First-principles data

At the r2SCAN ΔSCF on r2SCAN+rVV10 geometries level, a surface Al atom (bonded to 8 Al, and to F of the adsorbate; 0.3 Å above the adsorbate-free surface's top heavy atom; one of 2 alike) beside the adsorbed product of the step WF6 → WF5* + F* on bare Al(111) (coverage 0.91 per nm²) (remark: its lab check passed, but had no case like this; the product may have lower forms) shows an Al 2p3/2 binding energy (referenced to the Fermi level, calibrated to one measured line) of 72.86 eV, an Al 2p3/2 chemical shift referenced to the substrate's own Al 2p3/2 line of 0.21 eV, an Al 2p3/2 core-level shift excluding final-state screening, relative to the same line of the substrate of -0.09 eV and a ΔBE_final(Al 2p3/2) vs. substrate peak of 0.30 eV. At the HSE06 ΔSCF on r2SCAN+rVV10 geometries level, a surface Al atom (bonded to 5 O, and to O of the adsorbate; 1.6 Å below the adsorbate-free surface's top heavy atom) beside intact adsorbed EtOH on hydroxylated α-Al2O3(1-102), with 4.1 terminal OH and 4.1 bridging OH per nm² (coverage 0.82 per nm²) (remark: its calibration, in a metal, may not carry over) shows an EB(Al 2p3/2) (adsorbate-free surface E_vac = 0, calibrated to one experimental line) of 79.18 eV. At the HSE06 ΔSCF on r2SCAN+rVV10 geometries level, a surface Al atom (bonded to 3 N, and to F of the adsorbate; 0.1 Å above the adsorbate-free surface's top heavy atom; one of 2 alike) beside reacted BF3 (split into BF2 (on Al and N) and F (on Al)) on AlN(10-10) (clean surface) (surface coverage 1.08 nm⁻²) (remark: its lab check passed, but had no case like this; its calibration, in a metal, may not carry over; other products may be lower) shows an EB(Al 2p3/2) (adsorbate-free surface E_vac = 0, calibrated to one experimental line) of 78.37 eV.